Computed values

With r2SCAN, we obtain for the 193Ir Mössbauer spectrum of CuIrS2 (P2/m) a mean isomer shift δ with respect to metallic iridium of -0.69 mm/s.

With HSE06, we obtain for Mn2Am3Sb3O14 (R-3m) a theoretical smallest direct gap of 2.23 eV.